Simulation summary

| Crystal | Space group | System | Theory | Remark | Result |
|---|---|---|---|---|---|
| splitting of chemisorbed HCl into chlorine and hydrogen adatoms on Ru(0001) pre-covered by chlorine at 7.9 atoms/nm² | - | slab cell with a surface area of 1.02 nm² | optB88-vdW//rev-vdW-DF2 | the same calculation in rev-vdW-DF2 missed its lab check on clean surfaces' barriers; it binds differently on the clean surface; the clean surface's value is doubtful | change in transition-state energy from the clean surface, with both energies relative to the gas 0.52 eV |
| amorphous InGaZnO4 of low density (5.53 g/cm³) | - | Ga atom (bonded to 5 O at 1.85 to 2.23 Å), defect-free, quenched sample 8 | LAK on r²SCAN geometries | such values missed their lab check; a learned potential made the glass | ⁷¹Ga quadrupole coupling C_Q (eQV_zz/h) -14.9 MHz |
| gas-phase dissociative electron attachment e⁻ + SiPhF3 → SiF3 + Ph⁻ | - | - | r²SCAN-D4//ωB97X-D3(BJ) | not checked against measurements | 0 K thermochemical threshold energy 3.50 eV |
| amorphous SiO2 with 4.1 OH per nm² | - | NH3 adsorbed on a full inhibitor layer of acetic acid (bound by AcOH + OH* → C2H3O2* + H2O; 3.4 per nm²), 1.45 nm² cell | transition-state theory on optB88-vdW//r²SCAN+rVV10 | r2SCAN+rVV10 missed its lab check on layers' densities and losses; one patch of a glass that a learned potential made; the slab has a lower form | molecular desorption activation energy from the local Arrhenius slope at 250 °C 0.50 eV; common logarithm of k_des in s⁻¹ for the molecularly adsorbed species leaving intact at 150 °C 9.7; common logarithm of k_des in s⁻¹ for the molecularly adsorbed species leaving intact at 250 °C 10.8; common logarithm of k_des in s⁻¹ for the molecularly adsorbed species leaving intact at 350 °C 11.6; common logarithm of k_des in s⁻¹ for the molecularly adsorbed species leaving intact at 450 °C 12.1 |
| N_O in amorphous In-Zn oxide (In:Zn = 5:1) | - | on a threefold-coordinated O site with In neighbors at 2.04, 2.11 and 2.15 Å in the pristine host | r²SCAN | a learned potential made the glass; not checked against measurements, and a related check on crystals missed; a single hole may be bound too weakly; one site in one model; the holes would rather be in the valence band | (+/0) thermodynamic transition level below the conduction band edge 0.84 eV; (+/0) thermodynamic transition level above the valence band edge -0.09 eV |
| fluorinated (0001)-oriented alpha-phase Al₂O₃, fluorine areal density 15.3×10¹⁴ cm⁻² | - | ligand transfer F* + BBr3 → Br* + BFBr2, which hands Br to a top Al atom (originally bonded to 3 O and 3 F), 1.37 nm² slab cell | r²SCAN+rVV10 | - | Bader charge of the reacting Al atom in the activated complex 2.60 e; Bader charge of the reacting F atom in the activated complex -0.90 e; Bader charge of the reacting B atom in the activated complex 1.80 e; Bader charge of the reacting Br atom in the activated complex -0.59 e |
| CH₃C* → CH₃* + C* on Al/Ni-terminated NiAl(110) | - | - | r²SCAN+rVV10//rev-vdW-DF2 | not checked against measurements | reaction energy relative to isolated adsorbed species, without coadsorbate interactions 0.48 eV |
| gas-phase reaction CuCl(vtms) → CuCl + SiMe3(vinyl) | - | vtms: vinyltrimethylsilane | a collision-limit estimate on CCSD(T)//PBE0-D3(BJ) | not checked against measurements | log10 of the upper limit to the high-pressure-limit rate constant (s⁻¹) at 200 °C -3.9; log10 of the upper limit to the high-pressure-limit rate constant (s⁻¹) at 300 °C -0.1; log10 of the upper limit to the high-pressure-limit rate constant (s⁻¹) at 400 °C 2.6 |
| reaction CoCl2(g) + H2O(g) → Co(s) + 1/2 O2(g) + 2 HCl(g) | - | - | ωB97M(2) with measured sublimation enthalpies | the same calculation in ωB97M-V missed its lab check | enthalpy of reaction at 298 K 1.61 eV |
| gaseous dimethyl disulfide (Me2S2) | - | C atom (bonded to 3 H and S; one of 2 alike), free molecule | r²SCAN ΔSCF on r²SCAN+rVV10 geometries | - | C 1s photoelectron peak position on a vacuum-referenced binding-energy scale calibrated with one experimental line 291.08 eV; ΔBE(C 1s) vs. gas-phase CH₄ (reference C bonded to 4 H) 0.24 eV; initial-state contribution to the C 1s core-level shift relative to C bonded to 4 H in gas-phase CH₄ 1.32 eV; C 1s core-level shift minus its initial-state part, relative to C bonded to 4 H in gas-phase CH₄ -1.08 eV |
| tetragonal (P42/nmc) Hf0.5Zr0.5O2 with Eu on 18.8% of the cation sites and compensating vacancies on 4.69% of the O sites | - | stress-free, one quasi-random Hf13Zr13Eu6O61 cell | LDA | the same calculation in r2SCAN+rVV10 missed its lab check; the tetragonal cell is distorted, and is tetragonal only on average; nearer to cubic than to tetragonal | mean static k value at fixed strain 29.8; ε_min^S (static, smallest principal value) 26.8; intermediate principal low-frequency dielectric constant at constant strain, ionic plus electronic 28.7; largest principal static dielectric constant at fixed strain 34.0 |
| zinc(II) oxide | - | diffusion of Zn-site Na via Zn vacancies, path: the lowest for long-range travel within one plane, charge -3 | r²SCAN | the pair may not be bound; a rival form or path lies close; not checked against measurements | migration volume ΔVm = ∂Em/∂P -4.5 Å³; strain derivative of the migration barrier for biaxial strain in the (001) plane (tensile positive) 70 meV/%; smallest signed change in migration barrier per unit tensile strain over all orientations, uniaxial stress along [100] -29 meV/%; upper limit over orientations of the slope of hopping barrier versus tensile strain, uniaxial loading along [100] 78 meV/% |
| 4H-SiC | P63mc | F on C's site next to a vacancy of C, 4H polytype, charge 0, spin 1/2, on the quasi-cubic site of C and the quasi-cubic site of C, about C1 symmetry, nucleus: C with 4 Si at 1.86 to 1.89 Å, 4.57 Å from the atom with the most spin | r²SCAN on HSE06 geometries | - | Voronoi atomic spin population ρ 0.012 electrons |
| aluminum nitride | - | vacancy-O pair (V(Al)–O(N)), charge 0, spin 1, about Cs symmetry, nucleus: Al with 4 N at 1.83 to 1.92 Å, 4.54 Å from the atom with the most spin | r²SCAN on HSE06 geometries | the isotropic part lacks core polarization | ²⁷Al Fermi contact coupling A_iso -5.85 MHz; axial part b of the aluminum-27 hyperfine interaction (A∥ = A_iso + 2b) 0.48 MHz |
| AlCl₃ on Mo(110) precovered with 0.5 ML O in threefold hollow sites, (2×1) cell | - | coverage 0.89 × 10¹⁴ cm⁻², molecular state | vdW-DF2 | not checked against measurements; at best metastable, as a reacted form is lower in r2SCAN+rVV10 | adsorption energy relative to ½ Al₂Cl₆ -1.18 eV |
| silicon | - | H-Fe pair (Hᵢ–Feᵢ), charge +1, spin 1, about Cs symmetry, nucleus: Si with 4 Si at 2.34 to 2.53 Å and 1 Fe at 2.35 Å, 2.35 Å from the atom with the most spin | HSE | - | Voronoi atomic spin population ρ -0.041 electrons; s-orbital spin population in the atom's PAW sphere -0.008 electrons; spin-up minus spin-down p occupation in the atom's PAW sphere -0.015 electrons; d-projected spin magnetization within the atom's PAW sphere -0.002 electrons |